cubic zinc monoselenide, vacant Zn site next to an interstitial H atom (Va_Zn–Hᵢ), charge -1, atom: Se with 3 Zn at 2.39 to 2.40 Å, 2.3 Å from the defect / r2SCAN ΔSCF (remark: such values missed their lab check, which had only other elements) / binding-energy shift of the Se 3d photoemission peak from its position in the defect-free material: -0.98 eV / initial-state contribution to the Se 3d core-level shift relative to the perfect crystal: -1.01 eV / final-state relaxation contribution to the Se 3d BE shift from the perfect-lattice value: 0.03 eV